First-principles data

Crystal, Space group, Theory, Shear modulus [GPa], Young's modulus [GPa]
Ca₂TeS, P6₃/mmc, r²SCAN+rVV10, 34, 84
ScZrCo₂Si₂, P6̄2m, r²SCAN, 92, 226
CsNaSiAs₂, Fddd, r²SCAN, 10, 26
CeAl₄, Imma, r²SCAN, 52, 125